{"formula": "HfRuTe", "sg": "F-43m", "xc": "WC", "enthalpy of formation [eV atom⁻¹]": -0.58}
{"formula": "orthorhombic WPt", "sg": "Pmma, #51", "xc": "PET-OMat-S (machine-learned potential)", "enthalpy of formation [eV atom⁻¹]": -0.25}
{"formula": "monoclinic CaGeTe2", "sg": "Pm, #6", "xc": "GGA-PBEsol", "enthalpy of formation [eV atom⁻¹]": -0.84}
{"formula": "trigonal Ga5Al3N7As", "sg": "P3m1, #156", "xc": "mBEEF", "remark": "doubtful: it includes the strain energy of another functional's geometry", "enthalpy of formation [eV atom⁻¹]": -0.73}
{"formula": "cubic Rb3PSe4", "sg": "I-43m, #217", "xc": "LDA", "enthalpy of formation [eV atom⁻¹]": -0.84}
{"formula": "monoclinic NaZnSO4F", "sg": "C2/c, #15", "xc": "GGA-PBEsol", "enthalpy of formation [eV atom⁻¹]": -1.83}
{"formula": "Ni5AuSn2", "sg": "Amm2", "xc": "AM05", "remark": "doubtful: it includes the strain energy of another functional's geometry", "enthalpy of formation [eV atom⁻¹]": -0.17}
{"formula": "orthorhombic LaYRu2Co2B4", "sg": "C222, #21", "xc": "MS2", "remark": "doubtful: it includes the strain energy of another functional's geometry", "enthalpy of formation [eV atom⁻¹]": -0.39}
{"formula": "Ba3Sr5Sn16", "sg": "Pm", "xc": "HSE", "enthalpy of formation [eV atom⁻¹]": -0.51}
{"formula": "tetragonal Fe2Pd3Zn", "sg": "P4/mmm, #123", "xc": "r2SCAN+rVV10", "enthalpy of formation [eV atom⁻¹]": -0.26}
{"formula": "tetragonal Ba2Ag", "sg": "I4/mcm, #140", "xc": "PET-OMat-S (machine-learned potential)", "enthalpy of formation [eV atom⁻¹]": -0.17}
{"formula": "trigonal Ta2HfSiC4", "sg": "P3m1, #156", "xc": "r²SCAN", "enthalpy of formation [eV atom⁻¹]": -0.17}